Computed values

formula  system  theory  remark  result
initially clean anatase TiO2(101) after adsorption of 2.6 HCl/nm²  1.16 nm² supercell  r2SCAN+rVV10  from a provisional projection  initial mean ICOHP of intact Ti–O backbonds, surface Ti later bonded to 1 added Cl -4.78 eV; avg. ICOHP (Ti–O back bonds, intact), after modification, surface Ti bound to 1 added Cl -3.99 eV
aminated monoclinic HfO2(001), with 3.8 bridging NH2 and 3.8 bridging OH per nm², after replacing 3.8 NH2 per nm² by Br  1.05 nm² supercell  r2SCAN+rVV10  from a provisional projection; the starting surface has a lower form  initial mean ICOHP of intact Hf–O backbonds, surface Hf later bonded to 1 added Br -5.11 eV; avg. ICOHP (Hf–O back bonds, intact), after modification, surface Hf bound to 1 added Br -4.91 eV